Calculations on a Mn_i center in c-Si (spin state with total moment 5 μB for defect charge +2 and 4 μB for defect charge +1) with HSE06 + one-dimensional multiphonon theory (remark: the carrier changes its orbital on the way; other routes probably dominate; such values missed their lab check badly, and real capture can be far faster) yield a direct nonradiative multiphonon hole capture cross section at T = 300 K, initial charge state +1 of 7.4e-19 cm², a direct nonradiative multiphonon hole capture cross section at T = 150 K, initial charge state +1 of 4.6e-20 cm², a direct nonradiative multiphonon hole capture cross section at T = 450 K, initial charge state +1 of 4.2e-18 cm², a Cp (300 K, direct multiphonon capture, defect charge q = +1 before capture) of 1.1e-11 cm³/s and an activation energy of the hole capture cross section near 300 K for charge state +1 of 0.11 eV.